1. α-cristobalite SiO2 (101) with silanol number αOH = 4.9 nm⁻² (single silanols), C atom (in C4H11HfO3; bonded to 3 H and C; one of 2 alike) of the adsorbed product of the step O-Hf(OEt)3* + H2O → O-Hf(OH)(OEt)2* + EtOH (earlier: Hf(OEt)4 monomer binds at O-H and loses OEt as EtOH), areal coverage of 0.61 per square nanometer: HSE06 ΔSCF on r2SCAN+rVV10 geometries (remark: not checked against measurements; the product may have lower forms) core-level C 1s binding-energy shift (relative to C bonded to 3 H and C in gaseous Hf(OEt)4) -0.13 eV
2. non-crystalline In–Ga–Zn oxide with [In]:[Ga]:[Zn] = 1:1:2, O atom (bonded to 2 Ga and 1 Zn; 2.84 Å from the defect) at interstitial H (charge +1; as a hydroxyl; nearest metals Ga at 2.5 Å, Zn at 2.6 Å, Ga at 2.7 Å, In at 2.7 Å and In at 2.8 Å): r²SCAN (remark: not checked against measurements; a learned potential made the glass; includes a lasting rearrangement of the glass; without the cell's charged background, about 0.2 eV higher per unit of positive charge; with the core hole its sign may differ) initial-state O 1s core-level shift (CLS) from the mean O binding energy in the defect-free film 0.37 eV, change in the atom's initial-state O 1s binding energy on introducing the defect 0.24 eV
3. gas-phase dissociative electron attachment e⁻ + TiF4(NCMe) → TiF4⁻ + MeCN, NCMe: acetonitrile: CCSD(T)//ωB97X-D3(BJ) (remark: not checked against measurements; some of this molecule's thresholds have a large triples correction) thermochemical threshold at 0 K -1.07 eV
4. aqueous GeH2(SiH3)-SiH3 + OH⁻ reaction (Ge–Si cleavage, SiGe cluster model), adduct-free direct pathway, 1 M etchant, 6 added explicit waters: ωB97M-V/C-PCM//B3LYP-D4 (remark: this method missed its lab check; the change with temperature is unreliable; ωB97M-V's barriers for Ge and SiGe are far above those from measured etch rates) lg(k/s⁻¹) per bond from Eyring theory at 80 °C and c(etchant) = 1 mol/L -6.5